Crystal & Space group & Case & Functional & Remark & Work function [eV] \\
\hline
CuPd2 (110) & I4/mmm & 9.6 Å thick & r²SCAN+SOC & - & 5.00 \\
Hf2MoZn2 & Cmmm & (100) surface, 7.3 Å film & r²SCAN+SOC & - & 3.76 \\
MoZrS2Te2 & Cm & nanosheet, 2 monolayers & r²SCAN+rVV10 & doubtful & 5.84 \\
InCaSrN (001) & Cmcm & 7.4 Å thick & HSE06 & - & 3.11 \\
BaZn2Sb2 & - & (100) film, about 13 Å thick (on the ordered crystal's own axes), with Hg for the outermost Zn & GGA-PBEsol & - & 4.16 \\
Zn5AuPd4 (110) & P4/mmm & 6.1 Å thick & HSE06 & - & 4.45 \\
Au3Pt (100) & I4/mmm & 4.1 Å thick & HSE06 & - & 5.47 \\
Cu4Ni3Hf2 (001) & C2/m & 6.0 Å thick & r²SCAN & - & 4.82 \\